DFT results

Al₂BaTe₄ (101) surface (P4/nbm), 5.2 Å film by HISS → theoretical lowest direct bandgap 3.147 eV
SnPb₄Se₂Te₃ (010) surface (Cm), 8.9 Å film by DFT-HSE06 → theoretical lowest direct bandgap 1.462 eV
AlBaLiF₆ (P312) by DFT-HSE06 → theoretical lowest direct bandgap 9.325 eV
ordered GaSe₀.₅S₀.₅ (Pmn2₁), freestanding sheet, 1 layer by GW (G₀W₀@r²SCAN) → theoretical lowest direct bandgap 4.050 eV